Computed values

MgMnGa4Se8 in P-4, no. 81
functional: r²SCAN+rVV10 and HSE06
strongest infrared line: 238 cm-1
strongest infrared line's intensity: 671 km/mol
total infrared intensity: 2935 km/mol
highest polar longitudinal frequency: 317 cm-1

Ba3In2As4 in C2/c, no. 15
functional: r²SCAN+rVV10 and r²SCAN
strongest infrared line: 181 cm-1
strongest infrared line's intensity: 347 km/mol
total infrared intensity: 2454 km/mol
highest polar longitudinal frequency: 219 cm-1

Tl2MoO4 in C2, no. 5
functional: r²SCAN
strongest infrared line: 774 cm-1
strongest infrared line's intensity: 1360 km/mol
total infrared intensity: 4825 km/mol
highest polar longitudinal frequency: 903 cm-1

AgMgGaF6 in P-31c, no. 163
functional: r²SCAN
strongest infrared line: 429 cm-1
strongest infrared line's intensity: 1024 km/mol
total infrared intensity: 2007 km/mol
highest polar longitudinal frequency: 563 cm-1

Ba5Sc6O14 in Cmc21, no. 36
functional: r²SCAN
strongest infrared line: 550 cm-1
strongest infrared line's intensity: 3013 km/mol
total infrared intensity: 18534 km/mol
highest polar longitudinal frequency: 745 cm-1

SiNF in Pmn21, no. 31
functional: r²SCAN+rVV10 and r²SCAN
strongest infrared line: 909 cm-1
strongest infrared line's intensity: 960 km/mol
total infrared intensity: 2421 km/mol
highest polar longitudinal frequency: 1159 cm-1

Sr6Ta2O11 in P1, no. 1
functional: r²SCAN
strongest infrared line: 315 cm-1
strongest infrared line's intensity: 1631 km/mol
total infrared intensity: 15063 km/mol
highest polar longitudinal frequency: 801 cm-1

MgFeTeO6 in P312, no. 149
functional: r²SCAN+U and HSE06
strongest infrared line: 492 cm-1
strongest infrared line's intensity: 3067 km/mol
total infrared intensity: 6901 km/mol
highest polar longitudinal frequency: 725 cm-1